DFT (LDA) run on W₂Re₂S₅Te₃ in P3m1 (remark: doubtful: it includes the strain energy of another functional's geometry) finished: formation enthalpy = -0.5 eV per atom